DFT results

- Nb (Im-3m), Fe on Nb's site: PBEsol (remark: it's magnetic in only some functionals) local magnetic moment of the Fe defect atom along the cell's 0.00 μB
- Al3Sc (scandium trialuminide) (Pm-3m, No. 221), iron substitutional on scandium (Fe_Sc): PBEsol local magnetic moment of the Fe defect atom along the cell's 2.15 μB
- NiSi (nickel monosilicide) (Pnma, No. 62), iron substitutional on silicon (Fe_Si): RPBE local magnetic moment of the Fe defect atom along the cell's 2.97 μB
- MoSi2 (molybdenum disilicide) (I4/mmm, No. 139), iron substitutional on molybdenum (Fe_Mo): RPBE local magnetic moment of the Fe defect atom along the cell's 1.41 μB
- CoSi (cobalt monosilicide) (P2_13, No. 198), iron substitutional on silicon (Fe_Si): PBEsol local magnetic moment of the Fe defect atom along the cell's 2.71 μB